DFT results

compound & space group & system & theory & remark & result \\
\hline
Ru & P63/mmc & free-standing 1.41 nm thick (10-10) film, 12 atomic layers, both faces Ru-terminated and cut 0.78 Å above the next layer, 300 K, current along [1-210] & RPBE on rescaled r²SCAN geometries & not checked against measurements; functionals differ widely on its moments & Sharvin conductance per unit width 24.6 G₀/nm; specific ballistic conductance G$_b$/A 1.34 ×10¹⁵ S/m²; ballistic conductance per unit area relative to bulk 0.936; fraction of bulk conductivity at the same constant scattering time 0.697; majority-spin fraction of the ballistic conductance 52 % \\
AlNi & No. 221 & freestanding 0.72-nm-thick (100)-oriented thin film, conduction along [011] at 300 K, ordered array of 6.1 hydrogen adatoms per nm² on the upper face of 5 atomic layers ending in aluminum on both sides & RPBE on rescaled r²SCAN geometries & not checked against measurements & ballistic conductance per unit width at E − E$_F$ = -0.2 eV 8.41 G₀/nm; ballistic conductance per unit width at E − E$_F$ = -0.1 eV 7.68 G₀/nm; ballistic conductance per unit width at E − E$_F$ = +0.1 eV 8.70 G₀/nm; ballistic conductance per unit width at E − E$_F$ = +0.2 eV 8.75 G₀/nm \\
Al & No. 225 & freestanding 1.13-nm-thick (110)-oriented thin film, 8-monolayer film, J ∥ [1$\bar{1}$0], 300 K & PBEsol on rescaled r²SCAN geometries & not checked against measurements & Sharvin conductance per unit width 21.0 G₀/nm; specific ballistic conductance G$_b$/A 1.43 ×10¹⁵ S/m²; ballistic conductance per unit area relative to bulk 0.984; fraction of bulk conductivity at the same constant scattering time 0.835 \\
AlCo & No. 221 & freestanding 2.4-nm-thick (110)-oriented thin film, 12-monolayer film, J ∥ [001], 300 K & r²SCAN on rescaled PBEsol geometries & not checked against measurements & ballistic conductance per unit width at E − E$_F$ = -0.2 eV 16.4 G₀/nm; ballistic conductance per unit width at E − E$_F$ = -0.1 eV 16.2 G₀/nm; ballistic conductance per unit width at E − E$_F$ = +0.1 eV 15.9 G₀/nm; ballistic conductance per unit width at E − E$_F$ = +0.2 eV 18.8 G₀/nm \\
AlRu & No. 221 & freestanding 0.75-nm-thick (100)-oriented thin film, conduction along [011] at 300 K, ordered array of 5.6 fluorine adatoms per nm² on the upper face of 5 atomic layers ending in aluminum on both sides & RPBE on rescaled r²SCAN geometries & not checked against measurements & Sharvin conductance per unit width 5.91 G₀/nm; specific ballistic conductance G$_b$/A 0.606 ×10¹⁵ S/m²; ballistic conductance per unit area relative to bulk 0.457; fraction of bulk conductivity at the same constant scattering time 0.447; ballistic conductance relative to the clean film along the same crystal direction 1.31 \\
CoSi$_2$ & No. 225 & freestanding 1.84-nm-thick (111)-oriented thin film, conduction along [1$\bar{2}$1] at 300 K, slab of 18 atomic layers cleaved to leave Si 0.77 Å above the underlying Co plane on each face, ordered array of 8.2 F adatoms per nm² on the upper face & PBEsol on rescaled r²SCAN geometries & not checked against measurements; partly reconstructed from the ideal cut & Sharvin conductance per unit width 16.6 G₀/nm; specific ballistic conductance G$_b$/A 0.697 ×10¹⁵ S/m²; ballistic conductance per unit area relative to bulk 0.851; fraction of bulk conductivity at the same constant scattering time 0.709; ballistic conductance relative to the clean film along the same crystal direction 0.860 \\
MoP & No. 187 & freestanding 0.84-nm-thick (10$\bar{1}$0)-oriented thin film, 6 atomic planes, asymmetric terminations, P-terminated upper surface with an ordered array of 9.7 F adatoms per nm², 300 K, current parallel to [1$\bar{2}$10] & RPBE on rescaled r²SCAN geometries & not checked against measurements & ballistic conductance per unit width at E − E$_F$ = -0.2 eV 6.51 G₀/nm; ballistic conductance per unit width at E − E$_F$ = -0.1 eV 6.81 G₀/nm; ballistic conductance per unit width at E − E$_F$ = +0.1 eV 7.80 G₀/nm; ballistic conductance per unit width at E − E$_F$ = +0.2 eV 6.82 G₀/nm \\
Al$_2$Cu & No. 140 & freestanding 0.71-nm-thick (110)-oriented thin film, atomic layers: 7, termination: Al on Cu (both faces), unrelaxed first interlayer spacing: 0.77 Å, temperature: 300 K, current direction: [1$\bar{1}$$\bar{1}$] & RPBE on rescaled r²SCAN geometries & not checked against measurements & ballistic conductance per unit width at E − E$_F$ = -0.2 eV 10.5 G₀/nm; ballistic conductance per unit width at E − E$_F$ = -0.1 eV 10.2 G₀/nm; ballistic conductance per unit width at E − E$_F$ = +0.1 eV 9.71 G₀/nm; ballistic conductance per unit width at E − E$_F$ = +0.2 eV 9.35 G₀/nm \\
Ta & No. 229 & freestanding 3.04-nm-thick (110)-oriented thin film, 13-monolayer film, J ∥ [1$\bar{1}$$\bar{1}$], 300 K & PBEsol on rescaled r²SCAN geometries & not checked against measurements; a lower magnetic state may have been missed & ballistic conductance per unit width at E − E$_F$ = -0.2 eV 62.6 G₀/nm; ballistic conductance per unit width at E − E$_F$ = -0.1 eV 59.8 G₀/nm; ballistic conductance per unit width at E − E$_F$ = +0.1 eV 53.4 G₀/nm; ballistic conductance per unit width at E − E$_F$ = +0.2 eV 51.0 G₀/nm \\
NiSi & No. 62 & freestanding 0.67-nm-thick (010)-oriented thin film, 4-monolayer film, J ∥ [001], 300 K & r2SCAN & not checked against measurements & ballistic conductance per unit width at E − E$_F$ = -0.2 eV 4.09 G₀/nm; ballistic conductance per unit width at E − E$_F$ = -0.1 eV 3.80 G₀/nm; ballistic conductance per unit width at E − E$_F$ = +0.1 eV 4.29 G₀/nm; ballistic conductance per unit width at E − E$_F$ = +0.2 eV 4.41 G₀/nm \\
Mo$_2$N & No. 141 & freestanding 0.43-nm-thick (100)-oriented thin film, 2-monolayer film, J ∥ [001], 300 K & r2SCAN & not checked against measurements & ballistic conductance per unit width at E − E$_F$ = -0.2 eV 4.30 G₀/nm; ballistic conductance per unit width at E − E$_F$ = -0.1 eV 5.28 G₀/nm; ballistic conductance per unit width at E − E$_F$ = +0.1 eV 5.02 G₀/nm; ballistic conductance per unit width at E − E$_F$ = +0.2 eV 4.18 G₀/nm \\
AsNb & No. 109 & freestanding 0.69-nm-thick (100)-oriented thin film, slab of 4 atomic layers, ordered H adlayer (2.4 atoms/nm²) on the top surface, 300 K, transport along [001] & RPBE on rescaled r²SCAN geometries & not checked against measurements; a slightly lower magnetic state may exist & ballistic conductance per unit width at E − E$_F$ = -0.2 eV 0.859 G₀/nm; ballistic conductance per unit width at E − E$_F$ = -0.1 eV 1.60 G₀/nm; ballistic conductance per unit width at E − E$_F$ = +0.1 eV 2.47 G₀/nm; ballistic conductance per unit width at E − E$_F$ = +0.2 eV 2.02 G₀/nm \\
NiSi2 & Fm-3m & free-standing 1.26 nm thick (100) film, 9 atomic layers, both faces Si-terminated, 300 K, current along [011] & RPBE on rescaled r²SCAN geometries & not checked against measurements & Sharvin conductance per unit width 12.7 G₀/nm; specific ballistic conductance G$_b$/A 0.769 ×10¹⁵ S/m²; ballistic conductance per unit area relative to bulk 1.29; fraction of bulk conductivity at the same constant scattering time 1.33 \\
W & No. 229 & freestanding 1.75-nm-thick (100)-oriented thin film, 11-monolayer film, J ∥ [011], 300 K & PBEsol + non-self-consistent spin-orbit coupling on rescaled r²SCAN geometries & not checked against measurements & Sharvin conductance per unit width 11.7 G₀/nm; specific ballistic conductance G$_b$/A 0.522 ×10¹⁵ S/m²; ballistic conductance per unit area relative to bulk 0.634; fraction of bulk conductivity at the same constant scattering time 0.313 \\
NbP & No. 109 & freestanding 0.66-nm-thick (112)-oriented thin film, Nb-terminated upper face, dissimilar lower face, 6 atomic layers, I ∥ [11$\bar{1}$] at 300 K & RPBE on rescaled r²SCAN geometries & not checked against measurements; functionals differ widely on its moments & Sharvin conductance per unit width 3.37 G₀/nm; specific ballistic conductance G$_b$/A 0.396 ×10¹⁵ S/m²; ballistic conductance per unit area relative to bulk 10.7; fraction of bulk conductivity at the same constant scattering time 6.35; majority-spin fraction of the ballistic conductance 44 % \\
Ir & No. 225 & freestanding 3.11-nm-thick (111)-oriented thin film, 14-monolayer film, J ∥ [1$\bar{2}$1], 300 K & PBEsol + non-self-consistent spin-orbit coupling on rescaled r²SCAN geometries & not checked against measurements & Sharvin conductance per unit width 65.4 G₀/nm; specific ballistic conductance G$_b$/A 1.64 ×10¹⁵ S/m²; ballistic conductance per unit area relative to bulk 0.852; fraction of bulk conductivity at the same constant scattering time 0.711 \\
Os & P63/mmc & free-standing 0.47 nm thick (10-10) film, 4 atomic layers, both faces Os-terminated and cut 0.79 Å above the next layer, 300 K, current along [1-210] & PBEsol + non-self-consistent spin-orbit coupling on rescaled r²SCAN geometries & not checked against measurements & ballistic conductance per unit width at E − E$_F$ = -0.2 eV 7.81 G₀/nm; ballistic conductance per unit width at E − E$_F$ = -0.1 eV 7.06 G₀/nm; ballistic conductance per unit width at E − E$_F$ = +0.1 eV 8.33 G₀/nm; ballistic conductance per unit width at E − E$_F$ = +0.2 eV 8.02 G₀/nm \\
NTi & No. 225 & freestanding 0.61-nm-thick (111)-oriented thin film, 5-atomic-layer slab, Ti termination on both surfaces, 300 K, current ∥ [10$\bar{1}$] & r2SCAN & not checked against measurements; magnetic here, unlike the bulk, perhaps spuriously & ballistic conductance per unit width at E − E$_F$ = -0.2 eV 5.19 G₀/nm; ballistic conductance per unit width at E − E$_F$ = -0.1 eV 5.08 G₀/nm; ballistic conductance per unit width at E − E$_F$ = +0.1 eV 5.72 G₀/nm; ballistic conductance per unit width at E − E$_F$ = +0.2 eV 6.06 G₀/nm \\
Rh & No. 225 & freestanding 0.4-nm-thick (110)-oriented thin film, 3-monolayer film, J ∥ [1$\bar{1}$0], 300 K & PBEsol on rescaled r²SCAN geometries & not checked against measurements; functionals differ widely on its moments & Sharvin conductance per unit width 9.81 G₀/nm; specific ballistic conductance G$_b$/A 1.90 ×10¹⁵ S/m²; ballistic conductance per unit area relative to bulk 0.815; fraction of bulk conductivity at the same constant scattering time 0.634; majority-spin fraction of the ballistic conductance 53 % \\
Mo & No. 229 & freestanding 0.67-nm-thick (110)-oriented thin film, 3-monolayer film, J ∥ [1$\bar{1}$$\bar{1}$], 300 K & PBEsol + non-self-consistent spin-orbit coupling on rescaled r²SCAN geometries & not checked against measurements & Sharvin conductance per unit width 13.8 G₀/nm; specific ballistic conductance G$_b$/A 1.61 ×10¹⁵ S/m²; ballistic conductance per unit area relative to bulk 1.26; fraction of bulk conductivity at the same constant scattering time 1.01 \\
AsTa & No. 109 & freestanding 0.69-nm-thick (100)-oriented thin film, 4-monolayer film, J ∥ [010], 300 K & PBEsol + non-self-consistent spin-orbit coupling on rescaled r²SCAN geometries & not checked against measurements; very sensitive to the Fermi level & ballistic conductance per unit width at E − E$_F$ = -0.2 eV 3.89 G₀/nm; ballistic conductance per unit width at E − E$_F$ = -0.1 eV 3.22 G₀/nm; ballistic conductance per unit width at E − E$_F$ = +0.1 eV 1.82 G₀/nm; ballistic conductance per unit width at E − E$_F$ = +0.2 eV 3.05 G₀/nm \\
Al$_3$Sc & No. 221 & freestanding 0.72-nm-thick (110)-oriented thin film, conduction along [1$\bar{1}$0] at 300 K, ordered array of 4.2 fluorine adatoms per nm² on the upper face of 5 atomic layers ending in aluminum on both sides & r2SCAN & not checked against measurements & Sharvin conductance per unit width 4.98 G₀/nm; specific ballistic conductance G$_b$/A 0.535 ×10¹⁵ S/m²; ballistic conductance per unit area relative to bulk 0.936; fraction of bulk conductivity at the same constant scattering time 0.598; ballistic conductance relative to the clean film along the same crystal direction 0.819 \\
CoSi & No. 198 & freestanding 0.22-nm-thick (100)-oriented thin film, slab of 4 atomic layers ending in Co/Si on each side, both truncated 0.87 Å above the next Co/Si plane, 300 K, current flow along the in-plane <100> axis of lower conductance & PBEsol on rescaled r²SCAN geometries & not checked against measurements; the relaxation wasn't fully converged; functionals differ widely on its moments & Sharvin conductance per unit width 3.05 G₀/nm; specific ballistic conductance G$_b$/A 1.08 ×10¹⁵ S/m²; ballistic conductance per unit area relative to bulk 14.2; fraction of bulk conductivity at the same constant scattering time 34.6; majority-spin fraction of the ballistic conductance 44 % \\
Co & No. 225 & freestanding 0.4-nm-thick (111)-oriented thin film, 2-monolayer film, J ∥ [1$\bar{2}$1], 300 K & PBEsol & not checked against measurements & Sharvin conductance per unit width 6.43 G₀/nm; specific ballistic conductance G$_b$/A 1.25 ×10¹⁵ S/m²; ballistic conductance per unit area relative to bulk 0.743; fraction of bulk conductivity at the same constant scattering time 0.861; majority-spin fraction of the ballistic conductance 43 % \\